Computed values

| formula | case | method | remark | reaction free energy ΔG (T = 25 °C, p = 1 bar for each gas) [eV] | reaction free energy ΔG (T = 400 °C, p = 1 bar for each gas) [eV] | reaction free energy ΔG (T = 900 °C, p = 1 bar for each gas) [eV] |
|---|---|---|---|---|---|---|
| hydrogenated amorphous silicon carbonitride (SiCN:H) with 39% H (modelled as Si36N22C28H54) | reaction Si-C + HCl → Si-Cl + H-C of one molecule with one Si-C bond, at one 1.92 Å bond picked for a low transition state, with the attacked Si bonded to 2 N and 2 C, and the leaving C to 1 H and 3 Si at angles of 93°, 102° and 146° to the bond | r2SCAN+rVV10 | this method missed its lab check on reaction energies; the glass is a bond-switching model | -0.46 | 0.14 | 0.93 |
| amorphous porous organosilicate (SiCOH) with a 2:3 molar ratio of methyl groups to silicon (Si$_{27}$C$_{18}$O$_{45}$H$_{54}$ structural model) | reaction Si-O + HCl → Si-Cl + H-O of one molecule with one Si-O bond, a single typical 1.61 Å bond between the attacked Si (bound to 4 O) and the leaving O (bound to 2 Si, bond angle 149°) | r2SCAN+rVV10 | this method missed its lab check on reaction energies; the glass is a bond-switching model | 1.15 | 1.72 | 2.44 |